Computed values

Al2O3 [Pm], Cl substituting for O (site 8 of 9), 1 in 18; DSH; calculated widest gap near the Fermi level: 4.529 eV; calculated gap between filled and empty levels: 3.297 eV; net spin moment of the cell: 1 μB; largest spin moment on one atom: 0.113 μB [measured: undoped Al2O3 (phase not stated): band gap = 9.0 eV]
Rb2O (dirubidium oxide), (10-10) film, thickness t ≈ 14 Å; PBEsol; electron affinity: 1.48 eV
monoclinic vanadium manganese bromide (V2MnBr6) [C2/m], neutral point defect v_Br (next to 1 Mn and 2 V), 27-atom supercell; HSE06 (remark: not the ground state); calculated widest gap near the Fermi level: 1.696 eV; calculated gap between filled and empty levels: 1.696 eV; net spin moment of the cell: 34 μB; largest spin moment on one atom: 4.681 μB
Ti2RhC [R-3m], (11-20) surface, 8.9 Å film; HSE12; density of states within about 0.2 eV of the Fermi level: 0.287 states/eV per atom
CaNi2O5 [Pmmn]; r2SCAN+rVV10 (remark: doubtful: it includes the strain energy of another functional's geometry); energy of formation: -1.42 eV per atom
Sb3AsS6, neutral point defect V_As in a sheet, 40-atom supercell; MS-B86bl (remark: doubtful); work function: 5.10 eV
Bi3O4Br [P4/mmm], Ge substituting for Bi (8-fold site), 1 in 12; HSE06; calculated gap between filled and empty levels: 1.126 eV; net spin moment of the cell: 1 μB; largest spin moment on one atom: 0.387 μB
orthorhombic Ru-Ni-Al compound RuNiAl(001) surface [Cmcm], 3.8 Å slab; PBEsol; net moment: 0.32 μB per atom
rhombohedral calcium sulfide (Ca4S3) [R-3m], (10-11)-oriented surface, 10.2 Å slab; SevenNet-0 (machine-learned potential); surface energy: 0.74 J/m²
wurtzite indium(III) antimonide; HSE06; energy of formation: -0.22 eV per atom [measured: InSb (F-43m): formation enthalpy = -30.5 kJ/mol (298.15 K)]
In2Te3 [R-3c], (10-11) surface, 6.1 Å film; HSE06; electron affinity: 4.46 eV
Ag2S3 [Fdd2], (100) surface, 9.0 Å film; r2SCAN+D4; calculated band gap: 1.01 eV